First-principles data

hydroxylated monoclinic ZrO2(-111), with 4.5 bridging OH per nm², tricarbonyl(trimethylenemethane)ruthenium adsorbed on a full inhibitor layer of butylphosphonic acid (bound by BuPO3H2 + OH* → PC4H10O3* + H2O; 4.5 per nm²), less one molecule per cell,, 1.33 nm² cell | transition-state theory on r²SCAN+rVV10 (remark: not checked against measurements; the reference layer relaxed to a lower form; with estimated vibrations) | Arrhenius activation energy of molecular desorption (250 °C) 0.48 eV | log10 of the prefactor of molecular desorption in s⁻¹ (250 °C) 17.6 | log10 of the rate constant of molecular desorption in s⁻¹ (150 °C) 11.8 | log10 of the rate constant of molecular desorption in s⁻¹ (250 °C) 12.9
H2 adsorbate on the aluminum-terminated (001) face of θ-CuAl2 | rev-vdW-DF2 | zero-point energy change on adsorption 0.03 eV | net Bader charge on the adsorbate -0.02 e | work function change on adsorption (one adsorbate per 1.46 nm²) -0.02 eV | highest harmonic wavenumber of the adsorbate 4263 cm-1
the gas-phase dissociative electron attachment e⁻ + POI2 → PI2⁻ + O | ωB97M-V//ωB97X-D3(BJ) (remark: not checked against measurements) | thermochemical threshold energy at 0 K 2.73 eV
HfO2 on In3GaZn2O8 (both amorphous), In atom (bonded to 4 O at 2.06 to 2.20 Å and 1 N at 2.20 Å; bonded to the added N; 3.1 Å into the amorphous In3GaZn2O8 from the interface) at N on O's site with added H (charge 0; 2.4 Å into the amorphous In3GaZn2O8 from the interface) in a stack | HSE06 ΔSCF (remark: atoms' shifts narrowly missed their lab check; one small model of the interface; a lower structure may be missing) | core-level In 3d binding-energy shift (relative to the mean line inside the amorphous In3GaZn2O8 without the defect) -0.41 eV
gas-phase reaction Nb(NtBu)Me3 → Nb(NtBu)Me2 + Me | a collision-limit estimate on ωB97M-V//PBE0-D3(BJ) (remark: not checked against measurements) | log10 of an upper bound on the high-pressure rate constant in s⁻¹ (200 °C) -15.1 | log10 of an upper bound on the high-pressure rate constant in s⁻¹ (300 °C) -9.2 | log10 of an upper bound on the high-pressure rate constant in s⁻¹ (400 °C) -5.1
amorphous In-Ga-Zn-O (In:Ga:Zn = 2:2:1), In atom (with a share of the trapped electrons; neighbours O at 2.15, 2.17, 2.19 and 2.30 Å; nearest metal In at 2.91 Å; 2.95 Å from the defect) at interstitial H (charge -1; as a hydroxyl; nearest metals Zn at 2.5 Å, Ga at 2.5 Å, In at 2.8 Å, Zn at 2.8 Å and In at 3.0 Å) | HSE06 on r²SCAN geometries (remark: such values missed their lab check, which had only other elements; a learned potential made the glass; metals trap two of the electrons, and in HSE06 such forms are almost never as stable as charge +1) | quadrupole coupling C_Q of ¹¹⁵In 130 MHz | field-gradient asymmetry η 0.37
amorphous In-Ga-Zn oxide (In:Ga:Zn = 10:1:1), O atom (bonded to 3 In; 3.15 Å from the defect) at an O vacancy holding two H (charge +2; as one H on metal and a hydroxyl; the missing O was bonded to 4 In; nearest metals In at 2.1 Å, In at 2.2 Å, In at 2.3 Å, In at 2.3 Å and In at 3.4 Å) | HSE06 on r²SCAN geometries (remark: such values missed their lab check; a learned potential made the glass) | quadrupole coupling C_Q of ¹⁷O 3.99 MHz
P–S pair (neutral atoms, isolated), CM-frame energies, classical scattering off the repulsive wall of the lowest electronic state found | scalar-relativistic PBE0 (remark: not checked against measurements) | momentum-transfer cross section (at 100 eV) 3.12 Å² | momentum-transfer cross section (at 300 eV) 1.68 Å² | momentum-transfer cross section (at 1000 eV) 0.749 Å² | momentum-transfer cross section (at 3000 eV) 0.312 Å²
transition state in the aqueous cleavage of the Si-O bond of Si(CH3)3-OSiH3 (a cluster model of a low-k organosilicate) by water (helped by H2PO4⁻), 3 further explicit waters, etchant at 1 mol/L, direct path with no adduct; at this point: Si-O forms, Si-O breaks and 4 H transfers | ωB97M-V/SMD//B3LYP-D4 | Si-O Wiberg bond order (bond to the leaving group) 0.23 | intrinsic atomic orbital charge on the central Si 1.50 e | intrinsic atomic orbital charge on the leaving O -0.90 e | Si-O Wiberg bond order (forming bond) 0.43
substrate-free HfO2 film 2 cation layers thick, cut parallel to the (001) plane of the tetragonal P42/nmc crystal, Miller indices refer to a 3.6 × 3.6 × 5.2 Å cell, 2 O per 25 Å² cell on each surface replaced by 2 F each | r²SCAN on r²SCAN+rVV10 geometries (remark: not checked against measurements; the film left that phase as it relaxed, and what it became depends on the search) | excess energy per surface area (mean of both faces, relative to the crystal and free HF and H2O at 0 K) -1.564 J/m² | energy relative to the bulk monoclinic (P21/c) phase and free HF and H2O at 0 K -1093.5 meV per cation | magnitude of the difference between its faces' vacuum levels 0.00 eV
clean Mo(110), surface Mo atom (bonded to 10 Mo, and to 2 C of the adsorbate; 0.1 Å above the adsorbate-free surface's top heavy atom; one of 2 alike) beside intact adsorbed HfCp2Me2, 0.89 nm⁻² coverage | r²SCAN+rVV10 (remark: partly dissociated, with a bond stretched by over 18%; at best metastable, as a reacted form is lower) | shortest bond length Mo-Mo 2.69 Å | longest bond length Mo-Mo 3.17 Å | shortest bond length Mo-C (to the adsorbate) 2.41 Å | longest bond length Mo-C (to the adsorbate) 2.46 Å
the reaction Ru(cymene)(chd)* → Ru(cyclo[CH2CHCHCHCHCH])(cymene)* + H* on Ru(0001) precovered with 0.6 cymene per nm², 1.59 nm² cell, chd: 1,3-cyclohexadiene, cymene: p-cymene | rev-vdW-DF2 (remark: this method missed its lab check on clean surfaces' barriers) | activation barrier from the adsorbed reactant 0.84 eV | energy of the transition state less that on the clean surface, both relative to the gas 0.39 eV
a-InGaZnO4 (cooling rate 270 K/ps), O atom (neighbours In at 2.05 Å (which has 5 O), In at 2.08 Å (6 O), In at 2.12 Å (6 O); 3.73 Å from the defect) at an O vacancy (charge 0; the missing O was bonded to 2 In and 1 Ga; nearest metals Ga at 1.1 Å, In at 2.0 Å, In at 3.0 Å, Zn at 3.2 Å and In at 3.6 Å) | r²SCAN ΔSCF (remark: not checked against measurements; a learned potential made the glass; includes a lasting rearrangement of the glass) | core-level O 1s binding-energy shift (relative to its element's mean in the defect-free film) -0.72 eV
cubic gallium arsenide (GaAs) (space group F-43m), (110) antiphase boundary, after lateral rigid-body translation from the ideal structure, 2% in-plane biaxial tensile strain, fault spacing 30 Å | TASK on r²SCAN geometries (remark: not checked against measurements) | calculated band gap narrowing 0.309 eV | valence band edge relative to the perfect crystal's 0.293 eV | conduction band edge relative to the perfect crystal's -0.016 eV
one H atom captured in an O vacancy in a-InGaZnO_x (In:Ga:Zn = 1:1:2), mean of the values at the individual sites | DFT-HSE06 (remark: a learned potential made the glass; not checked against measurements; leaves out levels buried in the valence band, so may be too shallow; some of its traps are shallow in r2SCAN, and may ionise in a larger cell) | filled Kohn-Sham defect level relative to the conduction band minimum (charge -1) -0.92 eV
the gas-phase reaction HfCl4 + cyclo[OSiH2OSiH2OSiH2] → Hf(OSiH2OSiH2OSiH2Cl)Cl3, second reactant: a molecular model of a siloxane ring of three Si; surface modeled: silica | PBE0-D3(BJ)//ωB97X-D3(BJ) (remark: not checked against measurements; the new group bends back onto the metal, which a surface may not allow) | reaction enthalpy at 298 K -29.8 kJ/mol